## PdNi, (11-20) film, about 8 Å thick, with Pt for the outermost Pd
PBEsol results
density of states within about 0.2 eV of the Fermi energy: 1.688 states/eV per atom
spin polarisation near the Fermi level: -64.30 %
maximum site-projected spin moment: 0.904 Bohr magnetons

## hexagonal Ti₄ZnInN₂ [P-6m2], substitutional boron impurity at the nitrogen site (BN), 1 out of 8
SevenNet-l3i5 (machine-learned potential) results
substitution energy: 2.42 eV

## orthorhombic SrLaAgSe₃ [Cmcm], neutral interstitial hydrogen atom (Hᵢ), supercell size: 36 atoms
rVV10 results
computed widest band gap in the vicinity of the Fermi level: 0.848 eV
computed highest occupied to lowest unoccupied eigenvalue gap: 0.000 eV

## HgZn4Te5 [I-4m2], S substituting for Te (site 1 of 3), 1 in 25
HSE06 results
computed widest band gap in the vicinity of the Fermi level: 1.509 eV
computed highest occupied to lowest unoccupied eigenvalue gap: 1.509 eV